Simulation summary

amorphous Si91Ti9 oxynitride with 37% N by a learned potential => specific mass 2.654 g/cm3, number density (ρ_N) 77.238 atoms/nm³, ⟨CN_cation⟩ 4.045
non-crystalline Ga0.61Sn0.29Ge0.1O1.695 by r2SCAN+rVV10 (remark: a learned potential made the glass) => gravimetric density 5.653 g/cm3, E 113.504 GPa, ⟨CN_cation⟩ 5.005, average bond length 1.946 Å, formation energy per atom -1.881 eV/atom
non-crystalline Al0.74Si0.26O1.63 by a learned potential => specific mass 2.739 g/cm3, number density (ρ_N) 81.315 atoms/nm³, ⟨CN_cation⟩ 4.320
non-crystalline Ge9S8Se83 by r2SCAN+rVV10 (remark: a learned potential made the glass) => specific mass 4.00 g/cm3
non-crystalline Ta0.4Si0.36Sc0.24O2.08 by a learned potential => specific mass 4.761 g/cm3, number density (ρ_N) 69.781 atoms/nm³, ⟨CN_cation⟩ 5.025
non-crystalline Ge24Sb43Se26Te7 by r2SCAN+rVV10 (remark: a learned potential made the glass) => gravimetric density 5.547 g/cm3, E 31.048 GPa, average coordination number Z 3.010, average bond length 2.687 Å, formation energy per atom -0.007 eV/atom
non-crystalline Zr0.75Lu0.16Y0.09O1.875 by r2SCAN+rVV10 (remark: a learned potential made the glass) => gravimetric density 6.166 g/cm3, E 144.954 GPa, ⟨CN_cation⟩ 6.577, average bond length 2.174 Å, formation energy per atom -3.702 eV/atom
amorphous Fe56B16Ta16Si12 by r²SCAN (remark: a learned potential made the glass) => specific mass 9.21 g/cm3
non-crystalline Ge11Se16Si5Te68 by r2SCAN+rVV10 (remark: a learned potential made the glass) => specific mass 5.17 g/cm3
non-crystalline Si0.59Ta0.23Sc0.18OxNy (N/(N+O) = 0.25) by a learned potential => specific mass 4.087 g/cm3, number density (ρ_N) 73.154 atoms/nm³, ⟨CN_cation⟩ 4.560
amorphous Y43Si38Al19 oxynitride with 10% N by a learned potential => specific mass 3.853 g/cm3, number density (ρ_N) 76.198 atoms/nm³, ⟨CN_cation⟩ 5.182
non-crystalline As30Ge34Se36 by r2SCAN+rVV10 (remark: a learned potential made the glass) => gravimetric density 4.710 g/cm3, E 27.938 GPa, average coordination number Z 2.990, average bond length 2.454 Å, formation energy per atom -0.049 eV/atom
non-crystalline Hf0.51Y0.23Zr0.15Si0.11OxNy (N/(N+O) = 0.16) by r2SCAN+rVV10 (remark: a learned potential made the glass) => gravimetric density 7.432 g/cm3, E 140.025 GPa, ⟨CN_cation⟩ 6.060, average bond length 2.141 Å, formation energy per atom -3.332 eV/atom
amorphous Pb36Zr34Al30 oxide by r2SCAN+rVV10 (remark: a learned potential made the glass) => gravimetric density 6.143 g/cm3, E 76.398 GPa, ⟨CN_cation⟩ 5.041, average bond length 2.144 Å, formation energy per atom -2.808 eV/atom
non-crystalline Sb47Se53 by r2SCAN+rVV10 (remark: a learned potential made the glass) => gravimetric density 5.342 g/cm3, E 22.165 GPa, average coordination number Z 2.586, average bond length 2.682 Å, formation energy per atom -0.148 eV/atom
amorphous W78Ti22 by r²SCAN (remark: a learned potential made the glass) => gravimetric density 15.492 g/cm3, average coordination number Z 12.797, average bond length 2.887 Å, formation energy per atom 0.300 eV/atom
non-crystalline Nb0.76Hf0.24O2.38 by r2SCAN+rVV10 (remark: a learned potential made the glass) => specific mass 5.23 g/cm3
non-crystalline Nb0.66Ta0.13Zn0.08Te0.13O2.315 by r2SCAN+rVV10 (remark: a learned potential made the glass) => specific mass 4.97 g/cm3
non-crystalline S28Sb24Se22Te26 by r2SCAN+rVV10 (remark: a learned potential made the glass) => specific mass 4.83 g/cm3
amorphous Si92B8 oxynitride with 92% N by r2SCAN+rVV10 (remark: a learned potential made the glass) => specific mass 2.97 g/cm3
non-crystalline Hf0.75Si0.25O2 by r2SCAN+rVV10 (remark: a learned potential made the glass) => specific mass 7.56 g/cm3
a-Ta0.8P0.2 by r²SCAN (remark: a learned potential made the glass) => gravimetric density 14.552 g/cm3, average coordination number Z 12.233, average bond length 2.917 Å, formation energy per atom -0.288 eV/atom
amorphous In71Ga23Sn6 oxide by r2SCAN+rVV10 (remark: a learned potential made the glass) => gravimetric density 6.583 g/cm3, E 111.277 GPa, ⟨CN_cation⟩ 5.408, average bond length 2.102 Å, formation energy per atom -1.832 eV/atom
non-crystalline Y0.7La0.3OxNy (N/(N+O) = 0.36) by r2SCAN+rVV10 (remark: a learned potential made the glass) => gravimetric density 5.387 g/cm3, E 93.461 GPa, ⟨CN_cation⟩ 5.491, average bond length 2.355 Å, formation energy per atom -2.873 eV/atom
non-crystalline Si0.68Al0.21Ta0.11O1.95 by a learned potential => specific mass 2.816 g/cm3, number density (ρ_N) 65.931 atoms/nm³, ⟨CN_cation⟩ 4.122
amorphous Ag18Te82 by r2SCAN+rVV10 (remark: a learned potential made the glass) => specific mass 6.46 g/cm3
non-crystalline Si0.6Y0.23Zr0.17OxNy (N/(N+O) = 0.29) by r2SCAN+rVV10 (remark: a learned potential made the glass) => gravimetric density 3.829 g/cm3, E 115.655 GPa, ⟨CN_cation⟩ 4.898, average bond length 1.977 Å, formation energy per atom -2.688 eV/atom
non-crystalline In0.54Sn0.31Si0.15O1.73 by r2SCAN+rVV10 (remark: a learned potential made the glass) => gravimetric density 6.154 g/cm3, E 103.750 GPa, ⟨CN_cation⟩ 5.491, average bond length 2.068 Å, formation energy per atom -1.955 eV/atom
amorphous Zn49Ga32Sn19 oxide by r2SCAN+rVV10 (remark: a learned potential made the glass) => gravimetric density 5.725 g/cm3, E 105.611 GPa, ⟨CN_cation⟩ 4.700, average bond length 1.983 Å, formation energy per atom -1.756 eV/atom
non-crystalline As49Ge21S10Te20 by r2SCAN+rVV10 (remark: a learned potential made the glass) => gravimetric density 4.833 g/cm3, E 27.925 GPa, average coordination number Z 2.920, average bond length 2.500 Å, formation energy per atom 0.044 eV/atom
amorphous Zr59Ta41 oxide by r2SCAN+rVV10 (remark: a learned potential made the glass) => gravimetric density 6.640 g/cm3, E 124.235 GPa, ⟨CN_cation⟩ 6.313, average bond length 2.080 Å, formation energy per atom -3.386 eV/atom
amorphous In32Sn28Zn20Zr20 oxide by r2SCAN+rVV10 (remark: a learned potential made the glass) => specific mass 6.31 g/cm3